formula  symmetry  system  theory  remark  result
Nb  Im-3m  substrate-free layer, 0.7 nm thick, parallel to the (110) plane, 3 atomic layers, with 6.4 F atoms/nm² adsorbed in an ordered layer on the top face, 300 K, current along [001]  PBEsol on rescaled r2SCAN geometries  not checked against measurements  ballistic conductance per unit width 12.2 G₀/nm; ballistic Landauer conductance per cross-sectional area G/A 1.36 ×10¹⁵ S/m²; ballistic conductance per area normalized to the bulk value 0.688; conductivity ratio σ/σ_bulk assuming equal, constant relaxation times 0.600; ballistic conductance ratio G/G_clean (same crystallographic direction) 0.745
SiO2(101) (α-cristobalite, single SiOH: 4.9 nm⁻²)  -  C atom (in a molecule with no bond to the surface; bonded to 3 H and C) of intact adsorbed RuCpEt(CO)2, coverage 0.61 per nm²  r2SCAN on r2SCAN+rVV10 geometries  -  Bader charge on C in the ground state -0.03 e; net Bader charge of the core-ionized carbon atom, core-hole charge included -1.12 e; Bader electrons gained by the adsorbate upon core-hole creation (overestimates the charge transfer) 0.04
reaction Ru(CH2CHCHCH2)(PhEt)* → Ru(CH2CHCHCH)(PhEt)* + H* on Ru(10-15) precovered with 5.9 NH per nm²  -  1.69 nm² cell, PhEt: ethylbenzene  RPBE//rev-vdW-DF2  the layer rearranges into a higher form than its reference, and a lower one may exist; the search may have missed a lower arrangement of the layer; the reactant is unbound in this method, so this means little  energy barrier for the surface reaction from the adsorbed initial state 0.82 eV
ferroelectric orthorhombic HfO2  -  N_O-Zr_Hf, charge 0, spin 1/2, on the O site with 3 Hf at a mean 2.10 Å, about C1 symmetry, nucleus: O with 4 Hf at 2.13 to 2.24 Å, 2.78 Å from the atom with the most spin  HSE06 hybrid DFT  the electron may be partly the host's own  isotropic ¹⁷O hyperfine constant A_iso -10.6 MHz; anisotropic ¹⁷O hyperfine coupling constant b (A∥ = a + 2b) -4.15 MHz; ¹⁷O quadrupole coupling constant -1.53 MHz; EFG asymmetry (Vxx − Vyy)/Vzz 0.34; Voronoi spin population of the atom 0.024 electrons; PAW-sphere s spin population of the atom 0.001 electrons